Within r²SCAN, Y2SnSi (Amm2) is found to have a plasma frequency of 3.69 eV, a rms Fermi velocity of 5.32 ×10⁵ m/s, a resistivity times mean free path of 19.7 ×10⁻¹⁶ Ω m², a lowest plasma frequency of 1.94 eV, a highest plasma frequency of 5.40 eV and a resistivity times mean free path along best axis of 8.95 ×10⁻¹⁶ Ω m².
Ba4CoO30Ta10 (Imm2) was studied in r2SCAN+U, where its formation energy equals -3.26 eV/atom.
CeK3O9Ta2 (P-3m1) was studied in r²SCAN, where its field gradient Vzz (Ta) equals 3.06 ×10²¹ V/m², its field gradient's asymmetry (Ta) equals 0.00, its quadrupole coupling size (Ta) equals 234 MHz and its highest NQR line (Ta) equals 50.2 MHz.
KCmTe2 (R-3m) was studied in r2SCAN+rVV10, where its net moment equals 0.00 μB per formula unit.
NiSn6Sr2 (P-3m1) was studied in r²SCAN, where its unscreened plasma energy of free electrons equals 4.54 eV, its least unscreened plasma energy over polarisations equals 4.03 eV, its lowest plasmon equals 12.80 eV, its plasmonic quality −ε1/ε2 at 633 nm equals 0.34, its sunlight absorbed by an opaque piece equals 35 % and its daylight through a 10 nm film equals 21 %.
Ba8Ga2Pd (C2/m) was studied in r2SCAN+rVV10, where its states at the Fermi level per eV per atom of its element (Ba 5d) equals 0.54, its states at the Fermi level per eV per atom of its element (Pd 4d) equals 0.027, its states at the Fermi level per eV per atom of its element (Ga 4s) equals 0.026 and its states at the Fermi level per eV per atom of its element (Ga 4p) equals 0.64.
Within r²SCAN, GeO6PdRu (P42nm) is found to have a volume of 10.2 Å³/atom.
Pd4Si4Y3 (Immm) was studied in r²SCAN, where its states at the Fermi level per eV per atom of its element (Y 4d) equals 0.72, its states at the Fermi level per eV per atom of its element (Pd 4d) equals 0.35 and its states at the Fermi level per eV per atom of its element (Si 3p) equals 0.54.